CoNi2Cu3Al6 (space group Cmmm), Fe incorporated on the Ni sublattice, 1 in 4 by DFT-r2SCAN (remark: doubtful) -> ΔE_sub 0.8 eV
Zr3NbN3 (space group Cmcm) by PET-OMat-S (machine-learned potential) -> VRH shear modulus G 104.5 GPa, aggregate Young's modulus Y (VRH) 268.9 GPa, VRH Poisson's ratio 0.287, longitudinal sound velocity vl (polycrystalline) 6.954 km/s, S-wave velocity of the polycrystalline material 3.803 km/s, elastic-constant Debye temperature TD 531.3 K
fluorite-type PtIn2, Co incorporated on the Pt sublattice, 1 in 8 by DFT-r2SCAN -> length of lattice vector a 6.375 Å, mean dopant–neighbour distance over the 8 closest atoms 2.666 Å, relative change in volume per atom -1.377 %
TaSn3S8 (space group P2/m), neutral S vacancy (site 4 of 4), 24-atom cell, from the pure elements by r2SCAN+rVV10 (remark: doubtful: it includes the strain energy of another functional's geometry) -> ΔEf 2.3 eV
monoclinic RhBi2, (010) slab, 13.6 Å film by HSEsol+SOC (remark: doubtful: this k-mesh is coarse for a metal) -> work function φ 4.3 eV
BaCoO3 (space group Cmcm), (010) slab, 9.6 Å film by DFT-r2SCAN -> ⟨dNN⟩ 1.980 Å, separation of the film's two opposite outermost atomic planes 9.244 Å, shortest nearest-neighbor distance 1.740 Å
Mn2Fe5Co (space group I4mm) by DFT-HSE06 -> computed energy gap 0.0 eV
GaAlAsSb (space group Pmc21), (010) slab, 14.4 Å film by DFT-r2SCAN -> VBM depth below vacuum 4.8 eV
CaCrF5 (space group C2/c) by DFT-HSE06 -> ΔHf -3.5 eV/atom
KRbSnI6 (space group Pc) by MACE-MPA-0 (machine-learned potential) -> S-wave velocity of the polycrystalline material 0.724 km/s, elastic-constant Debye temperature TD 68.11 K
CoNiCu (space group P4/nmm), (100) slab, 3.7 Å film by DFT (LDA) -> DOS within ~0.2 eV of EF 1.020 states/eV per atom, spin polarization near the Fermi level -68.06 %, highest spin moment of any atom 1.863 Bohr magnetons
HgZn3S3Se (space group R3m), (11-20) slab, 3.9 Å film by PET-MAD-S 1.6+D3(BJ) (machine-learned potential) -> surface energy σ 0.5 J m-2
Ca2IrB (space group R3m), neutral Ca vacancy defect (site 2 of 2), 28-atom cell, from the pure elements by DFT-r2SCAN -> ΔEf 1.7 eV
Mg14YSn (space group P-6m2) by optB88-vdW -> DOS within ~0.4 eV of EF 0.523 states/eV per atom
ZrTi2Se6 (space group C2/m), sheet, 1 layer by r2SCAN+D3(BJ)-ATM -> ΔHf -1.3 eV/atom
Li2PbI4 (space group P-1) by DFT-PBEsol -> crystallographic density Dx 5.141 g/cm^3, ⟨dNN⟩ 2.920 Å, average distance d_avg from Pb to the 6 nearest atoms 3.202 Å
Mg12Zn2In3Ga (space group P-6) by DFT-PBEsol -> DOS within ~0.4 eV of EF 0.391 states/eV per atom, energy of mixing ΔE_mix (reference states: Mg6ZnGa2 and Mg6ZnIn2, both in space group P-62m) 0.507 meV/atom
CaY2O4 (space group Fd-3m) by DFT-r2SCAN -> length of lattice vector a 9.600 Å
A15 Ta3Sn, Sb incorporated on the Sn sublattice, 1 in 16 by DFT-HSE06 -> DOS within ~0.4 eV of EF 0.743 states/eV per atom
SrPdSb (space group I41md) by r2SCAN+SOC -> DOS within ~0.4 eV of EF 0.428 states/eV per atom
Fr2NiCl6 (space group Fm-3m) by PET-MAD-S 1.6 (machine-learned potential) -> longitudinal sound velocity vl (polycrystalline) 2.794 km/s, S-wave velocity of the polycrystalline material 1.326 km/s, elastic-constant Debye temperature TD 143.1 K
Ti8ZnSb2 (space group C2/m), (001) slab, 19.1 Å film by DFT-r2SCAN -> surface energy σ 1.5 J m-2
MgCd3Zn2Te6 (space group Cm) by DFT-r2SCAN -> electron band mass 0.12 m_e
Sb4Te3SeBr4 (space group P3m1) by optB86b-vdW -> volume 32 Å³/atom